Crystal  Space group  Theory  Remark  Result
YCrAl$_5$  P4/mmm  DFT-r2SCAN  -  mean Bader basin volume (Y) 15.5 Å³; mean Bader basin volume (Cr) 20.1 Å³; mean Bader basin volume (Al) 18.9 Å³
KCo(CO$_3$)(PO$_4$)  P-1  r2SCAN+U shifted to the HSE06 gap  -  refractive index at 589 nm (at 20° from a) 2.00; refractive index at 589 nm (at 34° from b) 2.29; refractive index at 589 nm (at 41° from c) 2.38
manganese aluminum (MnAl)  Pmma  DFT-r2SCAN  metallic, and in good metals electrons carry most of the heat  bulk over shear modulus 1.35; longitudinal sound speed 6.03 km/s; transverse sound speed 3.68 km/s; mean sound speed 4.07 km/s; Debye temperature 502 K; minimum lattice thermal conductivity 1.3 W/(m K)
C18H20CuN6O14  P-1  DFT-HSE06  -  calculated band gap 2.93 eV
MgTiPd2  P4/mmm  DFT-r2SCAN  -  elastic constant (C11) 118 GPa; elastic constant (C12) 105 GPa; elastic constant (C13) 96.3 GPa; elastic constant (C33) 133 GPa; elastic constant (C44) 54.0 GPa; elastic constant (C66) 61.8 GPa
AcScGeO$_5$  C2/c  DFT-r2SCAN  -  r2SCAN gap without the coupling 4.25 eV
Y2AuSe  Cmcm  DFT-r2SCAN  -  volume 24.2 Å³/atom
KBiMn$_2$Cl$_8$  P-1  DFT-HSE06  -  calculated least direct gap 4.14 eV; calculated band gap with spin-orbit coupling 3.18 eV
BaPdPtSb$_2$  I4/mmm  r2SCAN+rVV10  -  states at the Fermi level per eV per atom of its element (Ba 5d) 0.29; states at the Fermi level per eV per atom of its element (Pd 4d) 0.19; states at the Fermi level per eV per atom of its element (Pt 5d) 0.27; states at the Fermi level per eV per atom of its element (Sb 5s) 0.052; states at the Fermi level per eV per atom of its element (Sb 5p) 0.40
Y$_4$ZrSb$_5$  I4/m  r2SCAN+rVV10  -  permittivity at 633 nm (ε1) 9.3; permittivity at 633 nm (ε2) 13
BaPd$_3$Al$_2$  P6/mmm  DFT-r2SCAN  -  reflectance (450 nm) 53 %; reflectance (550 nm) 64 %; reflectance (633 nm) 67 %; reflectance (650 nm) 68 %
Rb$_3$YF$_7$  Cm  DFT-r2SCAN  -  net moment 0.09 μB/atom